Relaxed structures from a DFT study of interstitial H in amorphous Sn-Zn oxide (Sn:Zn = 1:1)

They can include metastable forms and reference structures, such as a clean host or a free molecule. Learned potentials proposed many of the starting structures, and made any amorphous part.

A periodic cell (HO93Sn31Zn31, charge +1), relaxed in r2SCAN:
156
Lattice="12.5243 0 0 0 12.5243 0 0 0 12.5243" pbc="T T T"
Sn 11.783 5.892 0.03
Zn 1.034 10.495 0.033
Sn 6 1.819 0.131
O 8.788 7.887 0.051
O 7.8 3.073 0.164
Zn 4.929 5.556 0.154
O 0.97 6.988 0.224
Sn 4.255 8.736 0.218
O 6.244 8.828 0.391
Zn 8.24 11.478 0.418
O 9.771 0.29 0.472
O 4.028 1.398 0.49
O 1.495 2.195 0.963
Zn 2.567 0.311 1.136
O 11.064 7.538 1.116
Sn 3.255 3.156 1.178
O 5.222 3.804 1.263
O 4.003 6.996 1.266
Zn 2.201 6.073 1.367
O 12.346 4.821 1.565
Zn 0.359 8.176 1.701
Sn 12.344 2.897 1.845
O 0.555 10.053 1.826
Zn 8.514 3.777 1.907
Sn 9.187 7.32 2.014
O 6.456 1.646 2.113
O 10.231 2.658 2.055
Zn 6.426 9.471 2.207
O 4.331 9.581 2.182
O 7.789 10.872 2.211
Sn 10.173 0.689 2.384
O 12.188 0.86 2.422
O 2.489 4.536 2.411
O 9.419 5.43 2.362
H 10.705 9.324 2.52
O 7.331 7.743 2.727
O 10.747 11.327 2.809
O 2.285 11.934 2.828
O 1.798 7.511 2.94
O 9.954 8.95 3.006
Zn 6.752 0.079 3.086
Zn 3.899 7.724 3.125
O 3.706 2.33 3.193
Sn 0.286 11.493 3.156
Sn 5.698 3.207 3.307
O 7.55 3.942 3.593
O 8.661 0.349 3.66
Sn 3.706 10.851 3.747
O 0.397 3.201 3.827
Sn 9.067 10.634 3.804
O 5.637 11.276 3.878
Sn 2.608 3.796 4.268
Zn 8.976 5.059 4.338
O 4.55 4.512 4.426
O 0.098 9.87 4.504
O 5.108 7.485 4.61
O 9.099 7.029 4.663
Sn 7.132 7.66 4.747
Sn 1.181 8.146 4.709
O 2.993 9.244 4.683
Zn 12.424 4.933 4.841
O 12.063 6.978 4.756
O 5.909 1.984 4.926
O 7.712 9.588 4.856
O 0.149 12.426 5.038
Zn 4.141 1.304 5.166
Zn 12.232 1.851 5.174
O 1.791 5.325 5.245
O 9.907 11.43 5.444
O 3.513 12.046 5.39
Zn 8.997 0.672 5.642
O 10.562 4.971 5.671
Zn 6.397 10.824 5.668
O 2.616 2.42 5.787
O 10.352 1.943 5.906
Zn 5.039 5.585 5.921
O 6.946 6.136 6.028
Sn 10.558 7.132 6.098
Sn 11.672 10.8 6.092
Zn 3.97 8.312 6.229
Zn 1.853 12.186 6.203
O 7.28 12.492 6.228
Zn 6.775 2.748 6.425
O 10.623 9.112 6.529
O 0.088 3.252 6.568
O 1.804 7.832 6.576
O 5.534 9.4 6.667
Zn 2.054 5.891 7.092
O 0.937 10.579 7.101
Sn 10.65 3.536 7.169
O 8.536 3.714 7.338
O 3.947 6.551 7.292
O 5.823 4.265 7.353
O 9.12 6.741 7.59
O 1.08 0.704 7.681
Sn 1.773 2.599 7.659
O 11.834 7.133 7.82
Sn 7.449 5.565 7.935
Zn 0.663 8.562 7.942
O 7.857 10.364 7.911
O 11.176 11.382 8.036
Zn 9.678 9.893 8.123
O 6.529 1.777 8.2
Sn 7.182 12.319 8.203
O 3.671 2.149 8.375
O 1.746 4.46 8.377
Sn 6.202 9.316 8.541
O 6.267 7.127 8.738
O 11.276 2.363 8.784
Zn 10.66 0.553 8.88
Zn 8.272 2.498 8.947
O 10.7 4.824 8.908
Sn 0.648 11.592 8.914
O 8.78 0.577 9.03
Sn 5.263 3.218 9.047
O 4.155 8.899 9.053
O 5.716 11.353 9.144
Sn 10.375 6.8 9.224
Sn 4.257 6.8 9.311
O 1.192 9.596 9.539
O 2.611 11.943 9.533
O 7.053 4.241 9.625
O 9.961 8.739 9.614
O 4.212 4.792 9.781
O 2.297 6.624 9.939
Zn 3.376 1.195 10.138
O 8.518 6.378 10.212
Sn 3.12 10.166 10.22
O 12.043 0.039 10.298
O 1.832 2.476 10.341
Sn 11.244 3.566 10.438
Sn 2.194 4.545 10.399
O 6.976 9.292 10.383
O 9.25 2.955 10.543
O 5.178 2.123 10.772
O 11.52 7.215 10.933
Zn 1.098 7.813 10.938
O 0.251 4.755 11.034
Zn 6.218 11.076 11.086
O 4.916 7.268 11.234
Sn 8.213 4.632 11.289
Sn 7.05 7.625 11.461
Zn 0.723 1.327 11.568
Sn 10.308 8.856 11.608
Zn 10.898 11.706 11.628
O 4.463 10.511 11.653
O 9.293 10.585 11.652
O 11.899 9.992 11.763
O 10.187 4.839 11.902
O 2.399 9.092 11.863
O 11.592 2.345 12.06
O 6.816 0.032 12.167
O 1.624 12.222 12.153
Zn 9.555 2.043 12.27
O 3.066 4.633 12.269
O 6.891 5.773 12.303

A periodic cell (HO93Sn31Zn31, charge +1), relaxed in HSE06:
156
Lattice="12.5243 0 0 0 12.5243 0 0 0 12.5243" pbc="T T T"
Sn 11.78 5.875 0.023
Zn 1.032 10.474 0.05
Sn 5.995 1.825 0.134
O 8.792 7.916 0.056
O 7.791 3.08 0.161
Zn 4.937 5.561 0.17
O 0.956 6.969 0.233
Sn 4.26 8.729 0.208
O 6.237 8.808 0.387
Zn 8.25 11.493 0.394
O 9.779 0.295 0.465
O 4.024 1.422 0.494
O 1.487 2.21 0.992
Zn 2.551 0.332 1.141
O 11.062 7.491 1.129
Sn 3.25 3.167 1.178
O 5.209 3.811 1.281
O 3.996 7.008 1.263
Zn 2.208 6.076 1.373
O 12.326 4.792 1.545
Zn 0.341 8.153 1.717
O 0.554 10.033 1.847
Sn 12.359 2.896 1.897
Zn 8.519 3.775 1.911
O 10.252 2.636 2.04
Sn 9.193 7.317 1.991
O 6.435 1.65 2.108
Zn 6.437 9.461 2.194
O 4.334 9.584 2.168
O 7.796 10.873 2.197
Sn 10.19 0.672 2.364
O 12.191 0.853 2.448
O 2.474 4.529 2.414
O 9.398 5.441 2.376
H 10.696 9.323 2.506
O 7.359 7.742 2.73
O 10.756 11.316 2.797
O 2.279 11.907 2.823
O 1.784 7.5 2.964
O 9.947 8.947 2.985
Zn 6.765 0.069 3.053
Zn 3.895 7.746 3.127
O 3.703 2.346 3.194
Sn 0.286 11.478 3.159
Sn 5.697 3.21 3.304
O 8.683 0.338 3.633
O 7.542 3.939 3.588
Sn 3.706 10.843 3.733
O 0.398 3.203 3.848
Sn 9.07 10.626 3.779
O 5.623 11.29 3.867
Sn 2.623 3.808 4.267
Zn 8.971 5.073 4.341
O 4.554 4.517 4.417
O 0.111 9.87 4.517
O 5.135 7.506 4.605
O 9.106 7.038 4.7
Sn 7.15 7.663 4.738
Sn 1.179 8.151 4.72
O 3.001 9.236 4.663
O 12.074 6.982 4.802
O 7.705 9.593 4.827
O 5.895 1.995 4.917
Zn 12.435 4.931 4.883
O 0.14 12.411 5.036
Zn 4.125 1.298 5.114
Zn 12.222 1.847 5.191
O 1.804 5.305 5.264
O 9.915 11.403 5.412
O 3.498 12.043 5.359
Zn 9.014 0.649 5.619
O 10.566 4.975 5.693
Zn 6.396 10.83 5.655
O 2.623 2.433 5.775
O 10.344 1.95 5.911
Zn 5.048 5.6 5.911
O 6.952 6.148 6.019
Sn 10.56 7.128 6.122
Sn 11.672 10.795 6.088
Zn 3.986 8.326 6.23
Zn 1.848 12.177 6.194
O 7.288 12.495 6.237
Zn 6.735 2.736 6.437
O 10.642 9.108 6.537
O 0.082 3.243 6.588
O 1.804 7.841 6.574
O 5.526 9.433 6.692
Zn 2.075 5.895 7.103
O 0.933 10.589 7.101
Sn 10.64 3.536 7.171
O 8.536 3.725 7.342
O 3.955 6.563 7.298
O 5.823 4.272 7.359
Sn 1.795 2.608 7.631
O 9.114 6.726 7.608
O 1.12 0.715 7.689
O 11.813 7.135 7.837
Sn 7.44 5.561 7.915
Zn 0.65 8.563 7.939
O 7.854 10.366 7.925
O 11.185 11.391 8.009
Zn 9.68 9.893 8.118
O 6.525 1.782 8.214
Sn 7.189 12.32 8.2
O 3.678 2.179 8.381
O 1.761 4.443 8.381
Sn 6.203 9.323 8.549
O 6.269 7.128 8.723
O 11.234 2.376 8.781
Zn 10.664 0.55 8.872
Zn 8.276 2.501 8.941
O 10.696 4.831 8.909
Sn 0.662 11.598 8.9
O 8.778 0.578 9.014
Sn 5.273 3.233 9.058
O 4.162 8.894 9.068
O 5.735 11.362 9.139
Sn 10.361 6.793 9.236
Sn 4.272 6.796 9.315
O 1.191 9.61 9.53
O 7.053 4.278 9.616
O 9.968 8.732 9.607
O 2.607 11.928 9.563
O 4.212 4.795 9.778
O 2.313 6.609 9.937
Zn 3.378 1.207 10.12
Sn 3.106 10.144 10.216
O 12.049 0.011 10.27
O 8.526 6.401 10.254
O 1.859 2.484 10.38
Sn 11.228 3.575 10.426
Sn 2.197 4.536 10.402
O 6.959 9.281 10.386
O 9.23 2.978 10.541
O 5.2 2.144 10.78
O 11.499 7.209 10.942
O 0.247 4.754 11.017
Zn 1.11 7.778 10.955
Zn 6.187 11.09 11.08
O 4.926 7.265 11.23
Sn 8.209 4.639 11.283
Sn 7.057 7.624 11.463
Zn 0.717 1.333 11.566
Sn 10.298 8.857 11.586
O 4.446 10.488 11.643
O 9.302 10.586 11.635
Zn 10.918 11.691 11.626
O 11.887 9.965 11.796
O 10.182 4.834 11.9
O 2.403 9.079 11.857
O 11.579 2.336 11.997
O 6.792 0.032 12.184
O 1.569 12.224 12.196
Zn 9.571 2.067 12.275
O 3.065 4.63 12.269
O 6.9 5.779 12.3

A periodic cell (HO93Sn31Zn31, charge +1), relaxed in r2SCAN:
156
Lattice="12.5243 0 0 0 12.5243 0 0 0 12.5243" pbc="T T T"
Sn 11.819 5.896 0.04
Zn 4.891 5.536 0.106
Sn 5.99 1.916 0.188
O 7.838 3.051 0.185
O 0.959 6.943 0.247
Zn 1.093 10.336 0.191
Sn 4.225 8.703 0.27
Zn 8.268 11.464 0.313
O 6.262 8.885 0.446
O 9.809 0.248 0.453
O 4.022 1.419 0.487
O 10.822 7.503 0.859
O 1.501 2.202 0.97
Zn 2.574 0.328 1.137
Sn 3.25 3.193 1.188
O 5.262 3.79 1.247
O 4.066 6.957 1.264
O 12.23 4.836 1.641
Zn 2.028 6.265 1.617
Sn 8.965 7.345 1.834
Zn 11.625 9.043 1.795
Sn 12.361 2.911 1.857
Zn 8.526 3.726 1.945
O 10.238 2.621 2.001
O 0.745 9.94 2.04
O 7.837 10.864 2.131
O 6.455 1.653 2.162
O 4.3 9.557 2.196
O 9.282 5.478 2.267
Sn 10.226 0.646 2.363
O 2.469 4.578 2.395
Zn 6.36 9.573 2.379
O 12.219 0.888 2.508
O 7.185 7.748 2.735
O 10.858 11.272 2.698
O 9.908 8.87 2.755
O 2.341 11.999 2.865
Zn 6.843 0.019 2.988
O 3.74 2.398 3.182
O 2.164 7.365 3.201
Zn 4.085 7.558 3.154
Sn 0.363 11.516 3.212
Sn 5.722 3.217 3.346
O 8.714 0.318 3.597
O 7.594 3.92 3.651
Sn 9.189 10.488 3.671
O 0.429 3.217 3.824
Sn 3.733 10.867 3.761
O 5.702 11.193 3.8
Sn 2.647 3.831 4.264
Zn 9.055 5.084 4.266
O 4.591 4.593 4.418
O 0.068 9.866 4.538
O 9.11 7.011 4.68
O 12.114 7.012 4.705
O 5.162 7.579 4.699
Sn 1.24 8.201 4.674
Zn 12.457 4.976 4.761
Sn 7.186 7.666 4.785
O 2.941 9.434 4.841
O 7.767 9.591 4.81
O 5.934 2.051 4.991
Zn 12.279 1.839 5.141
O 0.219 12.416 5.082
Zn 4.214 1.344 5.301
O 1.787 5.26 5.315
O 9.977 11.386 5.306
O 3.62 12.082 5.414
Zn 9.056 0.617 5.553
O 10.625 4.955 5.626
Zn 6.459 10.804 5.636
O 2.668 2.444 5.784
O 10.379 1.921 5.857
Zn 5.081 5.597 5.976
Sn 10.618 7.132 6.057
Sn 11.68 10.786 6.114
O 6.938 6.259 6.178
Zn 3.964 8.375 6.248
Zn 1.937 12.119 6.215
O 7.339 12.466 6.176
Zn 6.893 2.83 6.414
O 10.609 9.104 6.544
O 0.124 3.182 6.575
O 1.844 7.834 6.564
O 5.542 9.467 6.725
Sn 10.705 3.497 7.136
Zn 2.06 5.911 7.111
O 0.955 10.567 7.134
O 8.595 3.712 7.344
O 3.986 6.586 7.317
O 5.891 4.298 7.381
Sn 1.807 2.588 7.637
O 9.225 6.702 7.556
O 1.165 0.674 7.685
O 11.93 7.13 7.764
Zn 0.738 8.58 7.946
Sn 7.551 5.553 7.998
O 7.849 10.393 7.974
O 11.168 11.38 8.034
O 6.562 1.786 8.146
Zn 9.665 9.866 8.127
Sn 7.218 12.36 8.144
O 3.706 2.146 8.368
O 1.778 4.439 8.38
Sn 6.142 9.447 8.609
O 11.286 2.305 8.779
O 10.815 4.779 8.861
O 6.32 7.104 8.95
Sn 0.661 11.611 8.913
Zn 10.645 0.511 8.954
Zn 8.31 2.488 8.955
Sn 5.302 3.208 9.041
O 8.77 0.568 9.079
O 4.119 8.923 9.067
O 5.69 11.476 9.116
Sn 10.503 6.753 9.161
Sn 4.228 6.8 9.318
O 7.099 4.135 9.643
O 9.927 8.66 9.582
O 1.134 9.621 9.601
O 2.609 11.945 9.621
O 4.244 4.789 9.762
O 2.292 6.598 9.916
O 8.572 6.216 10.042
Zn 3.396 1.213 10.127
O 1.828 2.425 10.342
Sn 3.058 10.141 10.27
O 12.041 12.476 10.34
Sn 11.301 3.531 10.422
Sn 2.217 4.5 10.397
O 6.873 9.319 10.457
O 9.313 2.905 10.557
O 5.221 2.069 10.757
O 11.582 7.214 10.862
O 0.288 4.72 11.046
Zn 1.123 7.701 11.008
Zn 5.928 11.547 11.021
Sn 7.019 7.425 11.053
O 4.878 7.308 11.247
Sn 8.269 4.55 11.294
O 9.311 10.563 11.541
Zn 0.742 1.267 11.598
Sn 10.237 8.773 11.571
O 4.453 10.496 11.67
Zn 10.96 11.626 11.724
O 10.234 4.846 11.843
O 2.401 9.045 11.889
O 11.636 2.325 12.062
O 6.842 5.711 12.123
O 3.146 4.552 12.203
O 6.803 0.101 12.261
Zn 9.627 2.027 12.3
H 6.531 9.51 12.276
O 11.761 9.89 12.272
O 1.512 12.124 12.286
O 8.581 7.839 12.354

A periodic cell (HO93Sn31Zn31, charge +1), relaxed in HSE06:
156
Lattice="12.5243 0 0 0 12.5243 0 0 0 12.5243" pbc="T T T"
Sn 11.81 5.879 0.032
Zn 4.888 5.551 0.114
Sn 5.981 1.944 0.212
O 7.832 3.054 0.186
Zn 1.091 10.333 0.189
O 0.936 6.926 0.263
Sn 4.246 8.714 0.253
Zn 8.261 11.478 0.3
O 9.819 0.243 0.443
O 6.254 8.946 0.437
O 4.02 1.445 0.514
O 10.801 7.487 0.835
O 1.494 2.219 1.005
Zn 2.555 0.351 1.15
Sn 3.242 3.207 1.194
O 5.251 3.798 1.26
O 4.059 6.987 1.257
O 12.205 4.812 1.621
Zn 2.035 6.286 1.631
Sn 8.95 7.345 1.803
Zn 11.613 9.037 1.765
Sn 12.365 2.91 1.896
Zn 8.537 3.729 1.946
O 10.253 2.601 1.977
O 0.722 9.947 2.037
O 7.851 10.887 2.143
O 6.44 1.671 2.173
O 4.298 9.569 2.185
Sn 10.234 0.629 2.343
O 9.265 5.497 2.268
O 2.463 4.58 2.403
Zn 6.369 9.597 2.361
O 12.213 0.88 2.524
O 7.199 7.76 2.73
O 9.891 8.863 2.725
O 10.858 11.264 2.698
O 2.332 11.972 2.863
Zn 6.857 0.04 3.004
O 3.74 2.42 3.194
O 2.16 7.362 3.231
Zn 4.077 7.612 3.156
Sn 0.357 11.507 3.215
Sn 5.725 3.23 3.349
O 8.738 0.342 3.584
O 7.585 3.937 3.639
Sn 9.192 10.47 3.653
O 0.418 3.22 3.838
Sn 3.733 10.864 3.755
O 5.692 11.203 3.797
Sn 2.663 3.853 4.265
Zn 9.054 5.102 4.264
O 4.599 4.595 4.423
O 0.089 9.866 4.548
O 9.117 7.021 4.702
O 12.124 7.018 4.747
O 5.186 7.598 4.697
Sn 1.244 8.202 4.692
Zn 12.463 4.974 4.798
Sn 7.198 7.663 4.771
O 2.96 9.422 4.824
O 7.767 9.585 4.795
O 5.926 2.056 4.978
O 0.202 12.404 5.078
Zn 4.19 1.347 5.231
Zn 12.264 1.839 5.155
O 1.796 5.247 5.332
O 9.979 11.355 5.28
O 3.599 12.087 5.383
Zn 9.077 0.597 5.536
O 10.627 4.958 5.645
Zn 6.468 10.801 5.633
O 2.671 2.463 5.772
O 10.375 1.926 5.88
Zn 5.097 5.608 5.982
Sn 10.618 7.128 6.075
Sn 11.677 10.778 6.106
O 6.952 6.264 6.17
Zn 1.925 12.12 6.205
O 7.352 12.465 6.189
Zn 3.986 8.385 6.254
Zn 6.852 2.813 6.433
O 0.12 3.178 6.591
O 1.849 7.843 6.569
O 10.623 9.099 6.553
O 5.538 9.5 6.765
Sn 10.703 3.5 7.143
Zn 2.079 5.914 7.122
O 0.947 10.578 7.128
O 3.993 6.593 7.331
O 8.599 3.719 7.353
O 5.895 4.297 7.395
Sn 1.821 2.601 7.61
O 9.226 6.687 7.566
O 1.195 0.687 7.695
O 11.914 7.131 7.773
Zn 0.723 8.58 7.94
Sn 7.553 5.535 7.985
O 7.849 10.404 7.998
O 11.175 11.386 8.007
Zn 9.667 9.856 8.134
Sn 7.233 12.364 8.146
O 6.556 1.78 8.161
O 3.707 2.174 8.373
O 1.79 4.424 8.388
Sn 6.137 9.486 8.637
O 11.267 2.318 8.778
Zn 10.656 0.513 8.938
O 10.824 4.779 8.859
Sn 0.669 11.613 8.897
Zn 8.314 2.489 8.954
O 6.322 7.036 8.956
O 8.777 0.572 9.065
Sn 5.309 3.208 9.059
O 4.136 8.912 9.087
O 5.717 11.499 9.138
Sn 10.5 6.74 9.165
Sn 4.244 6.783 9.327
O 7.101 4.125 9.643
O 9.931 8.642 9.587
O 1.139 9.632 9.582
O 2.603 11.925 9.627
O 4.242 4.778 9.767
O 2.314 6.582 9.924
O 8.583 6.191 10.041
Zn 3.375 1.218 10.098
Sn 3.043 10.118 10.256
O 12.042 12.444 10.316
O 1.842 2.431 10.376
Sn 11.297 3.535 10.414
Sn 2.219 4.487 10.401
O 6.887 9.255 10.441
O 9.312 2.907 10.559
O 5.227 2.061 10.771
O 11.571 7.194 10.86
O 0.287 4.717 11.033
Sn 7.033 7.372 11.005
Zn 1.139 7.663 11.03
Zn 5.83 11.668 11.046
O 4.896 7.304 11.247
Sn 8.271 4.53 11.287
Zn 0.733 1.266 11.596
Sn 10.228 8.748 11.569
O 4.437 10.496 11.637
O 9.313 10.533 11.566
Zn 10.962 11.595 11.712
O 10.23 4.835 11.838
O 2.412 9.039 11.883
O 11.637 2.32 12.016
O 6.847 5.69 12.1
O 3.143 4.548 12.206
H 6.547 9.477 12.202
O 6.784 0.13 12.291
Zn 9.651 2.038 12.308
O 8.561 7.824 12.34
O 11.76 9.855 12.253
O 1.488 12.134 12.309

A periodic cell (HO93Sn31Zn31, charge -1), relaxed in r2SCAN:
156
Lattice="12.5243 0 0 0 12.5243 0 0 0 12.5243" pbc="T T T"
Sn 11.813 5.896 0.032
O 7.848 3.018 0.109
Zn 4.855 5.539 0.115
Zn 1.027 10.425 0.114
Sn 6.015 1.845 0.156
O 0.98 6.907 0.205
Sn 4.18 8.743 0.313
O 4.043 1.411 0.515
O 6.176 8.835 0.47
Zn 8.224 11.433 0.465
O 9.711 0.251 0.631
O 10.897 7.53 0.924
O 1.494 2.208 0.958
Zn 2.597 0.317 1.149
Sn 3.258 3.182 1.181
O 5.261 3.795 1.249
O 4.004 6.952 1.269
O 12.283 4.834 1.616
Zn 2.009 6.255 1.619
Zn 8.595 3.715 1.839
Zn 11.603 9.146 1.794
Sn 12.354 2.908 1.867
Sn 9.076 7.335 1.966
O 0.717 10.043 1.989
O 6.475 1.63 2.144
O 10.292 2.698 2.236
O 4.257 9.553 2.233
O 9.393 5.445 2.259
Zn 6.375 9.514 2.3
O 7.808 10.854 2.254
O 2.5 4.576 2.397
Sn 10.182 0.727 2.483
O 12.217 0.896 2.491
O 7.237 7.71 2.749
O 9.936 8.941 2.811
O 10.834 11.345 2.838
O 2.338 12.032 2.89
Zn 6.837 0.069 3.139
O 3.759 2.388 3.189
O 2.132 7.39 3.192
Zn 4.066 7.543 3.153
Sn 0.351 11.565 3.224
Sn 5.747 3.239 3.297
O 7.611 3.952 3.54
O 8.7 0.311 3.743
O 0.48 3.221 3.825
Sn 9.172 10.539 3.774
Sn 3.715 10.868 3.765
O 5.668 11.19 3.786
Zn 9.114 5.011 4.242
Sn 2.667 3.829 4.263
O 4.609 4.6 4.399
O 0.085 9.897 4.539
O 9.136 6.974 4.628
O 12.123 7.011 4.702
O 5.163 7.559 4.683
Sn 1.231 8.218 4.684
Zn 12.482 4.964 4.789
Sn 7.197 7.633 4.783
O 2.938 9.435 4.86
O 7.783 9.549 4.88
O 5.965 2.094 4.966
Zn 12.267 1.865 5.133
O 0.218 12.444 5.099
Zn 4.246 1.355 5.261
O 1.812 5.267 5.314
O 3.628 12.1 5.412
O 9.947 11.387 5.451
O 10.654 4.957 5.631
Zn 6.377 10.736 5.598
Zn 9.047 0.6 5.811
O 10.371 2.003 5.765
O 2.708 2.458 5.794
Zn 5.082 5.592 5.978
Sn 10.626 7.124 6.05
Sn 11.705 10.808 6.146
O 7.147 12.418 6.093
O 6.953 6.235 6.169
Zn 3.952 8.346 6.247
Zn 1.954 12.146 6.22
Zn 6.871 2.89 6.419
O 10.663 9.097 6.535
O 0.141 3.182 6.58
O 1.826 7.834 6.569
O 5.527 9.417 6.715
Sn 10.713 3.477 7.143
Zn 2.048 5.912 7.123
O 0.989 10.579 7.124
O 8.577 3.795 7.302
O 3.964 6.576 7.307
O 5.858 4.309 7.382
O 9.228 6.769 7.524
Sn 1.82 2.589 7.644
O 1.179 0.685 7.677
O 11.937 7.125 7.779
Sn 7.542 5.621 8.049
Zn 0.736 8.574 7.967
O 7.879 10.382 7.969
O 8.927 0.716 8.075
Zn 9.696 9.864 8.11
O 11.214 11.363 8.095
Sn 7.148 12.339 8.058
O 6.539 1.793 8.195
O 3.706 2.148 8.38
O 1.77 4.44 8.38
Sn 6.191 9.363 8.575
O 11.286 2.274 8.799
Zn 8.325 2.49 8.815
O 10.866 4.778 8.828
O 6.285 7.168 8.867
Sn 0.687 11.616 8.911
Zn 10.553 0.48 9.135
Sn 5.285 3.228 9.057
O 4.134 8.93 9.074
O 5.747 11.418 9.144
Sn 10.483 6.751 9.159
Sn 4.246 6.815 9.313
O 7.03 4.188 9.636
O 9.968 8.688 9.595
O 1.165 9.615 9.596
O 2.659 11.941 9.557
O 4.218 4.808 9.762
O 2.285 6.608 9.892
O 8.607 6.171 9.954
Zn 3.408 1.196 10.147
O 1.84 2.432 10.345
Sn 3.093 10.164 10.278
O 9.237 2.966 10.424
Sn 11.266 3.525 10.422
Sn 2.202 4.509 10.395
O 6.911 9.34 10.431
O 12.164 12.444 10.38
H 9.65 0.359 10.635
O 5.186 2.11 10.781
O 11.562 7.212 10.883
O 0.271 4.698 11.048
Zn 1.146 7.724 11.001
Zn 6.175 11.142 11.1
Sn 8.231 4.599 11.253
O 4.808 7.317 11.26
Sn 6.875 7.669 11.489
Zn 0.72 1.264 11.583
Sn 10.231 8.765 11.594
Zn 10.763 11.684 11.617
O 4.444 10.511 11.7
O 9.193 10.48 11.667
O 10.215 4.842 11.831
Zn 9.493 1.702 11.921
O 2.367 9.086 11.9
O 11.546 2.277 12.037
O 6.818 5.748 12.143
O 6.848 0.058 12.172
O 3.136 4.542 12.202
O 11.698 9.981 12.245
O 1.634 12.154 12.228
O 8.655 7.76 12.457

A periodic cell (HO93Sn31Zn31, charge -1), relaxed in HSE06:
156
Lattice="12.5243 0 0 0 12.5243 0 0 0 12.5243" pbc="T T T"
Sn 11.803 5.873 0.02
O 7.823 3.032 0.1
Zn 4.851 5.549 0.129
Zn 1.026 10.43 0.117
Sn 6.008 1.85 0.16
O 0.959 6.883 0.218
Sn 4.167 8.75 0.313
Zn 8.232 11.444 0.449
O 4.038 1.442 0.533
O 6.153 8.838 0.482
O 9.723 0.252 0.621
O 10.88 7.514 0.896
O 1.485 2.235 1.002
Zn 2.573 0.355 1.163
Sn 3.254 3.201 1.19
O 5.246 3.812 1.273
O 3.988 6.973 1.269
O 12.258 4.814 1.599
Zn 2.002 6.269 1.639
Zn 8.608 3.716 1.83
Zn 11.597 9.14 1.763
Sn 12.375 2.919 1.944
Sn 9.072 7.339 1.939
O 0.702 10.048 1.992
O 6.455 1.637 2.14
O 10.313 2.681 2.218
O 4.239 9.563 2.224
O 7.818 10.859 2.248
O 9.381 5.463 2.258
Zn 6.376 9.523 2.308
O 2.487 4.576 2.412
Sn 10.196 0.717 2.463
O 12.217 0.898 2.533
O 7.258 7.714 2.749
O 9.932 8.933 2.79
O 10.84 11.339 2.822
O 2.328 12.011 2.89
Zn 6.851 0.072 3.127
O 3.761 2.408 3.202
O 2.126 7.384 3.226
Zn 4.056 7.58 3.161
Sn 0.346 11.555 3.229
Sn 5.753 3.248 3.294
O 7.61 3.957 3.523
O 8.723 0.31 3.719
Sn 9.18 10.531 3.748
Sn 3.711 10.867 3.758
O 5.659 11.187 3.769
O 0.487 3.23 3.862
Zn 9.117 5.026 4.234
Sn 2.691 3.85 4.272
O 4.623 4.603 4.405
O 0.101 9.896 4.548
O 9.145 6.977 4.65
O 12.137 7.018 4.745
O 5.192 7.575 4.677
Sn 1.235 8.223 4.704
Zn 12.498 4.965 4.848
Sn 7.216 7.631 4.775
O 2.953 9.428 4.845
O 7.788 9.545 4.851
O 5.963 2.105 4.954
O 0.211 12.428 5.101
Zn 4.232 1.36 5.203
Zn 12.26 1.854 5.158
O 1.832 5.255 5.34
O 9.96 11.364 5.416
O 3.618 12.106 5.383
O 10.66 4.958 5.648
Zn 6.385 10.725 5.583
Zn 9.063 0.577 5.801
O 10.366 2.008 5.775
O 2.719 2.477 5.79
Zn 5.103 5.604 5.986
Sn 10.629 7.124 6.065
Sn 11.704 10.8 6.141
O 7.152 12.408 6.092
O 6.964 6.259 6.181
Zn 1.952 12.142 6.213
Zn 3.971 8.355 6.253
Zn 6.839 2.884 6.436
O 10.677 9.094 6.54
O 0.139 3.173 6.602
O 1.837 7.845 6.574
O 5.525 9.441 6.738
Sn 10.706 3.479 7.143
Zn 2.074 5.917 7.143
O 0.986 10.588 7.119
O 8.58 3.805 7.311
O 3.976 6.584 7.322
O 5.865 4.32 7.397
O 9.236 6.764 7.524
Sn 1.84 2.597 7.623
O 1.216 0.694 7.687
O 11.925 7.131 7.787
Zn 0.728 8.575 7.964
O 7.877 10.377 7.984
Sn 7.147 12.333 8.046
O 8.911 0.704 8.073
Sn 7.55 5.62 8.052
Zn 9.698 9.85 8.114
O 11.223 11.363 8.072
O 6.531 1.788 8.199
O 3.709 2.173 8.391
O 1.784 4.424 8.389
Sn 6.195 9.363 8.585
O 11.244 2.285 8.785
Zn 8.323 2.485 8.805
O 10.886 4.782 8.813
O 6.288 7.17 8.869
Sn 0.699 11.616 8.897
Zn 10.559 0.477 9.116
Sn 5.291 3.234 9.069
O 4.144 8.921 9.086
O 5.763 11.421 9.137
Sn 10.481 6.739 9.157
Sn 4.262 6.806 9.323
O 7.019 4.192 9.636
O 9.964 8.666 9.601
O 1.175 9.627 9.577
O 2.652 11.924 9.583
O 4.218 4.806 9.765
O 8.621 6.132 9.923
O 2.303 6.593 9.896
Zn 3.404 1.202 10.137
Sn 3.084 10.139 10.265
O 1.858 2.437 10.377
O 9.222 2.977 10.417
Sn 11.25 3.536 10.4
Sn 2.204 4.496 10.401
O 6.892 9.336 10.44
O 12.164 12.416 10.352
H 9.63 0.33 10.62
O 5.195 2.115 10.79
O 11.552 7.192 10.877
O 0.266 4.692 11.033
Zn 1.159 7.686 11.021
Zn 6.138 11.162 11.094
Sn 8.221 4.595 11.239
O 4.804 7.326 11.265
Sn 6.853 7.688 11.512
Zn 0.699 1.269 11.569
Sn 10.233 8.742 11.588
Zn 10.773 11.654 11.603
O 4.419 10.495 11.69
O 9.209 10.454 11.68
O 10.205 4.842 11.817
Zn 9.525 1.692 11.887
O 2.361 9.081 11.893
O 11.529 2.264 11.954
O 6.82 5.763 12.116
O 6.82 0.056 12.191
O 3.134 4.54 12.204
O 11.704 9.943 12.23
O 1.586 12.18 12.268
O 8.641 7.766 12.448
